Computed values

| formula | space group | method | shear elastic modulus [GPa] | E-modulus [GPa] | Poisson's ratio (μ) | density [g/cm3] | bulk modulus B [GPa] | elastic anisotropy index Aᵁ |
|---|---|---|---|---|---|---|---|---|
| Al8Ge | I4/mmm, #139 | r2SCAN | 31.3 | 84.0 | 0.34 | 3.30 | 88.6 | 0.11 |